Calculated properties

We ran DFT (r2SCAN) on a Zn atom (bonded to 4 O; 3.76 Å from the defect) at interstitial H (charge +1; as a hydroxyl; nearest metals Ga at 2.2 Å, Zn at 2.3 Å, Zn at 2.4 Å, In at 3.1 Å and Ga at 3.1 Å) in underdense amorphous InGaZnO4 of density 4.75 g/cm³ (remark: not checked against measurements; a learned potential made the glass; includes a lasting rearrangement of the glass; without the cell's charged background, about 0.2 eV higher per unit of positive charge; with the core hole its sign may differ) and found that its initial-state Zn 1s binding-energy shift (relative to its element's mean in the defect-free film) is 0.22 eV and its initial-state Zn 1s binding-energy shift (relative to the same atom without the defect) is 0.00 eV.